Computed values

monoclinic CrCoNi2B4 (space group Pm), biaxial ε∥ = -0.75%, (001) plane by DFT (PBE) -> longest Cr bond length in the first coordination shell 2.161 Å, strain component in the direction normal to (001) 0.936 %
orthorhombic CrTaS4 (space group Cmmm) by DFT (PBEsol) -> longest Cr bond length in the first coordination shell 2.372 Å
monoclinic Cr3Ru3P2 (space group Pm), biaxial ε∥ = +1%, (010) plane by DFT (PBEsol) -> longest Cr bond length in the first coordination shell 2.915 Å, strain component in the direction normal to (010) -1.020 %
monoclinic CrFeB8 (space group P2/m), [100] axis strained uniaxially by -1.5% by DFT (PBEsol) -> longest Cr bond length in the first coordination shell 2.220 Å, mean strain normal to the load axis 0.255 %
monoclinic MoCrSb4 (space group P2/m), biaxial ε∥ = -0.5%, (001) plane by DFT (PBEsol) -> longest Cr bond length in the first coordination shell 2.695 Å, strain component in the direction normal to (001) 0.341 %
CrGa4 (space group C2/m), +1% biaxial strain in the (001) plane by DFT (PBE) -> longest Cr bond length in the first coordination shell 2.946 Å, strain component in the direction normal to (001) -0.769 %
monoclinic Cr2VTe4 (space group C2/m), biaxial ε∥ = -1%, (001) plane by DFT (PBEsol) -> longest Cr bond length in the first coordination shell 2.963 Å, strain component in the direction normal to (001) 0.520 %
monoclinic CrTiCN (space group Cm), biaxial ε∥ = +1%, (001) plane by DFT (PBEsol) -> longest Cr bond length in the first coordination shell 2.110 Å, strain component in the direction normal to (001) -0.565 %
MoCrO6 (space group Amm2), +2.4% biaxial strain in the (001) plane by DFT (PBEsol) -> longest Cr bond length in the first coordination shell 1.789 Å, strain component in the direction normal to (001) -2.602 %
monoclinic Hf3Nb3CrN7 (space group Cm), biaxial ε∥ = -1.5%, (010) plane by DFT (LDA) -> longest Cr bond length in the first coordination shell 2.164 Å, strain component in the direction normal to (010) 1.091 %
CrPS4 (space group C2/m), -1.5% biaxial strain in the (001) plane by rev-vdW-DF2 -> longest Cr bond length in the first coordination shell 2.414 Å, strain component in the direction normal to (001) 1.382 %
orthorhombic LiCrTiO4 (space group Imma), biaxial ε∥ = +1.6%, (010) plane by DFT (PBEsol) -> longest Cr bond length in the first coordination shell 1.998 Å, strain component in the direction normal to (010) -0.904 %